| formula | symmetry | case | method | remark | surface energy γ [J/m²] |
|---|---|---|---|---|---|
| Al₄Zr₅ | P6₃/mcm | (101̄2) surface plane | r²SCAN | perhaps lowered by a distortion | 1.8 |
| CdBa₂Sb₂ | Cmc2₁ | (010) surface plane | r2SCAN+rVV10 | - | 0.7 |
| Y2Zr3Si4 | P21/c | (11-3) surface | r2SCAN+rVV10 | - | 1.9 |
| Rh₅Y₈C₁₂ | C2/m | (401) surface plane | r²SCAN | - | 1.8 |
| benitoite-type SnBaSi₃O₉ | - | (101̄2) surface plane | r²SCAN | may be polar | 1.4 |
| In₄Pd₁₀Mn₅Sb | R3̄m | (011̄8) surface plane | r²SCAN | - | 1.3 |
| HfTi2C2 | R-3m | (01-15) surface | r²SCAN | - | 2.0 |
| AlWSi | P3₂12 | (101̄1) surface plane | r²SCAN | - | 2.3 |
| anti-Th3P4-type La₄Sb₃ | - | (310) surface plane | r2SCAN+rVV10 | - | 1.0 |
| La7Ti8MoSb8O48 | P312 | (11-20) surface | r²SCAN | perhaps lowered by a distortion | 2.0 |
| BeGeAsP | Cc | (130) surface plane | r2SCAN+rVV10 | - | 1.2 |
| BiSn₈Zn₇As₁₆ | I4̄ | (103) surface plane | r²SCAN | - | 0.5 |
| RbTmBr4 | C2/c | (130) surface | r2SCAN+rVV10 | perhaps lowered by a distortion | 0.1 |
| ZrAl2Ge | P4/mmm | (111) surface | r²SCAN | - | 0.7 |
| Sr16YCo7Nb8O48 | Fm-3m | (111) surface, no spin | r2SCAN+U | - | 1.7 |
| Sn₃GaZr₅ | P6₃/mcm | (112̄0) surface plane | GGA-PBEsol | - | 1.8 |
| Y₄Te₃S₂ | C2/m | (101) surface plane | r²SCAN | - | 0.5 |
| WTiB₂ | Amm2 | (113) surface plane | r²SCAN | - | 3.7 |
| Sr3Ga4O9 | R32 | (10-11) surface | r²SCAN | perhaps lowered by a distortion | 0.9 |
| Ho2AlSi2 | Immm | (011) surface | r²SCAN | - | 1.3 |
| BeTi₃P₂ | Pnma | (013) surface plane | r2SCAN+rVV10 | - | 2.0 |
| Mg15OsSi16O48 | Cm | (100) surface | r²SCAN | - | 1.0 |
| Zr₃HfO | Pm3̄m | (310) surface plane | r2SCAN+rVV10 | - | 2.2 |
| Al2SiTe | Pna21 | (100) surface | r²SCAN | - | 0.7 |
| Ni2ZnP | Pnma | (111) surface, no spin | r²SCAN | - | 1.3 |
| Cu₃PdZr₄ | Cm | (221̄) surface plane | r²SCAN | - | 1.7 |
| Ni₂HfSi₃ | I4/mmm | (001) surface plane, ISPIN = 1 | r²SCAN | - | 2.0 |
| Ta₂Zn₃O₈ | C2/c | (110) surface plane | r²SCAN | - | 0.7 |
| PtICl | R3̄m | (011̄2) surface plane | r2SCAN+rVV10 | - | 0.1 |
| TaThGe₂ | Pnma | (210) surface plane | r2SCAN+rVV10 | - | 1.5 |
| In₂Ba₃O₅ClF | I4mm | (110) surface plane | r²SCAN | - | 0.9 |
| olivine-type Ca₂SiSe₄ | - | (010) surface plane | r²SCAN | - | 0.6 |